Calculations on Ba$_{2}$Ag$_{2}$NpS$_{5}$ in C2/m with r2SCAN+rVV10 yield a volume per atom of 25.1 A^3/atom. With DFT (r2SCAN), we obtain for Ag$_{3}$Mg$_{2}$RuO$_{6}$ in C2/m a volume per atom of 11.7 A^3/atom. With DFT (r2SCAN), we obtain for lanthanum dialuminide (LaAl$_{2}$) in P6/mmm a volume per atom of 25.7 A^3/atom. With DFT (r2SCAN), we obtain for Co$_{3}$AlSi$_{5}$ in C2/c a volume per atom of 12.9 A^3/atom. With r2SCAN+U, we obtain for Li$_{4}$Cu$_{3}$Cr$_{3}$Te$_{2}$O$_{16}$ in P1 a volume per atom of 10.2 A^3/atom. With r2SCAN+rVV10, we obtain for FrRbVS$_{3}$ in C2/m a volume per atom of 31.8 A^3/atom. With DFT (r2SCAN), we obtain for Mg$_{9}$GaSn$_{2}$ in P4/mmm a volume per atom of 21.5 A^3/atom. With r2SCAN+rVV10, we obtain for Cs3AcPu2Te6 in C2/m a volume per atom of 42.4 A^3/atom.